Simulation summary

At the GGA-PBEsol level, Sc2YBAs4 (Pmmm) (at 5 GPa) shows a cell volume per atom of 18.3 Å^3/atom.
At the vdW-DF-cx level, NaZnCO$_3$F (P-6m2, No. 187) (under 2 GPa) shows a cell volume per atom of 11.1 Å^3/atom.